Calculated properties

With DFT-PBEsol, we obtain for a Pt-for-Ta substitution in L12 TaCo3 [Pm-3m] (1 of 8 replaced) (remark: doubtful: the cell isn't fully relaxed) a density of states within about 0.4 eV of the Fermi level of 1.226 states/eV per atom, a spin polarisation near the Fermi level of -6.30 %, a net spin moment of the cell of 6.976 μB and a largest spin moment on one atom of 0.430 μB.